Simulation summary

| crystal | symmetry | case | method | remark | hole effective mass m_h* harmonically averaged over directions [m_e] |
|---|---|---|---|---|---|
| 1T-tin(IV) sulfide | - | - | DFT (LDA) | - | 0.532 |
| Si2As2O | Cmc21, orthorhombic | - | WC | - | 0.603 |
| Al3AsSb2 | P3m1 | +3% uniaxial strain along [0001], other dimensions held | DFT-PBEsol | doubtful: the gap is so narrow that the bands may be inverted | 0.153 |
| NaNCO | R3m | - | DFT (LDA) | - | 2.056 |